{"formula": "monoclinic HfO2", "case": "Hf-site Pb, charge -1, spin 1/2, about C1 symmetry, nucleus: O with 3 Hf at 2.12 to 2.19 Å and 1 Pb at 2.30 Å, 2.3 Å from the atom with the most spin", "xc": "HSE06", "remark": "this charge is never the stable one", "¹⁷O HFC principal value Aii (lowest in magnitude) [MHz]": -57.7, "principal component of A(¹⁷O) with the second-largest magnitude [MHz]": -57.9, "oxygen-17 hyperfine interaction tensor eigenvalue farthest from zero [MHz]": -108, "core-polarization contribution to the ¹⁷O isotropic hyperfine coupling constant [MHz]": 13.2}
{"formula": "beta-Ga2O3", "case": "Ga-site Cd, charge 0, spin 1/2, on the Ga site with 6 O at a mean 2.00 Å, about C1 symmetry, nucleus: O with 2 Ga at 1.80 to 1.81 Å and 1 Cd at 2.11 Å, 3.19 Å from the atom with the most spin", "xc": "HSE06", "¹⁷O HFC principal value Aii (lowest in magnitude) [MHz]": -2.34, "principal component of A(¹⁷O) with the second-largest magnitude [MHz]": -2.53, "oxygen-17 hyperfine interaction tensor eigenvalue farthest from zero [MHz]": -27.1, "core-polarization contribution to the ¹⁷O isotropic hyperfine coupling constant [MHz]": 6.65}
{"formula": "alpha-quartz GeO2", "case": "complex of Ge-site Y and an interstitial H atom, charge +1, spin 1/2, about C1 symmetry, nucleus: O with 1 Ge at 1.79 Å and 1 Y at 3.03 Å, with the most spin", "xc": "HSE06", "remark": "a lower, rearranged state exists", "¹⁷O HFC principal value Aii (lowest in magnitude) [MHz]": 98.2, "principal component of A(¹⁷O) with the second-largest magnitude [MHz]": 102, "oxygen-17 hyperfine interaction tensor eigenvalue farthest from zero [MHz]": -313, "core-polarization contribution to the ¹⁷O isotropic hyperfine coupling constant [MHz]": 117}
{"formula": "theta-Al2O3", "case": "complex of Al-site Hf and an interstitial H atom, charge -1, spin 1/2, on the Al site with 6 O at a mean 1.93 Å, about Cs symmetry, nucleus: O with 3 Al at 1.77 to 1.82 Å, 3.48 Å from the atom with the most spin", "xc": "HSE06", "¹⁷O HFC principal value Aii (lowest in magnitude) [MHz]": -60.3, "principal component of A(¹⁷O) with the second-largest magnitude [MHz]": -60.9, "oxygen-17 hyperfine interaction tensor eigenvalue farthest from zero [MHz]": -84.5, "core-polarization contribution to the ¹⁷O isotropic hyperfine coupling constant [MHz]": 5.19}
{"formula": "anatase TiO2", "case": "Ti-site Mn, charge 0, spin 3/2, about D2d symmetry, nucleus: O with 1 Mn at 1.90 Å and 2 Ti at 1.93 to 1.99 Å, 1.9 Å from the atom with the most spin, mean of 4 alike", "xc": "HSE06", "¹⁷O HFC principal value Aii (lowest in magnitude) [MHz]": -1.51, "principal component of A(¹⁷O) with the second-largest magnitude [MHz]": -2.35, "oxygen-17 hyperfine interaction tensor eigenvalue farthest from zero [MHz]": 6.33, "core-polarization contribution to the ¹⁷O isotropic hyperfine coupling constant [MHz]": -0.05}
{"formula": "monoclinic ZrO2", "sg": "P21/c", "case": "Se on O's site, charge +1, spin 1/2, on the O site with 3 Zr at a mean 2.09 Å, about C1 symmetry, nucleus: O with 4 Zr at 2.14 to 2.36 Å, 2.96 Å from the atom with the most spin", "xc": "HSE06", "remark": "this charge is never the stable one", "¹⁷O HFC principal value Aii (lowest in magnitude) [MHz]": -6.56, "principal component of A(¹⁷O) with the second-largest magnitude [MHz]": -6.70, "oxygen-17 hyperfine interaction tensor eigenvalue farthest from zero [MHz]": -14.8, "core-polarization contribution to the ¹⁷O isotropic hyperfine coupling constant [MHz]": 2.04}
{"formula": "C-type Y2O3", "case": "complex of Y-site Ca and O-site F, charge -1, spin 1/2, on the Y site with 6 O at a mean 2.28 Å, about C1 symmetry, nucleus: O with 4 Y at 2.21 to 2.28 Å, 2.25 Å from the atom with the most spin", "xc": "HSE06", "¹⁷O HFC principal value Aii (lowest in magnitude) [MHz]": -10.7, "principal component of A(¹⁷O) with the second-largest magnitude [MHz]": -11.0, "oxygen-17 hyperfine interaction tensor eigenvalue farthest from zero [MHz]": -21.6, "core-polarization contribution to the ¹⁷O isotropic hyperfine coupling constant [MHz]": 2.26}
{"formula": "hexagonal La2O3", "case": "complex of La-site Hf and a vacant La site, charge +1, spin 1/2, about C1 symmetry, nucleus: O with 1 O at 1.33 Å and 5 La at 2.75 to 2.95 Å, 1.33 Å from the atom with the most spin", "xc": "HSE06", "remark": "a lower, rearranged state exists", "¹⁷O HFC principal value Aii (lowest in magnitude) [MHz]": 32.8, "principal component of A(¹⁷O) with the second-largest magnitude [MHz]": 37.3, "oxygen-17 hyperfine interaction tensor eigenvalue farthest from zero [MHz]": -171, "core-polarization contribution to the ¹⁷O isotropic hyperfine coupling constant [MHz]": 55.9}
{"formula": "B1 MgO", "case": "Mg-site Tc, charge +3, spin 1, about D4h symmetry, nucleus: O with 6 Mg at 2.04 to 2.14 Å, 4.67 Å from the atom with the most spin, mean of 8 alike", "xc": "HSE06", "¹⁷O HFC principal value Aii (lowest in magnitude) [MHz]": 0.00, "principal component of A(¹⁷O) with the second-largest magnitude [MHz]": 0.01, "oxygen-17 hyperfine interaction tensor eigenvalue farthest from zero [MHz]": -0.57, "core-polarization contribution to the ¹⁷O isotropic hyperfine coupling constant [MHz]": 0.08}
{"formula": "bixbyite In2O3", "sg": "#206", "case": "In-site Ir, charge +2, spin 1, on the In site with 6 O at a mean 2.18 Å, about Ci symmetry, nucleus: O with 1 Ir at 2.02 Å and 3 In at 2.22 to 2.28 Å, 2.02 Å from the atom with the most spin, mean of 2 alike", "xc": "HSE06", "¹⁷O HFC principal value Aii (lowest in magnitude) [MHz]": 1.15, "principal component of A(¹⁷O) with the second-largest magnitude [MHz]": 2.92, "oxygen-17 hyperfine interaction tensor eigenvalue farthest from zero [MHz]": -4.81, "core-polarization contribution to the ¹⁷O isotropic hyperfine coupling constant [MHz]": 0.55}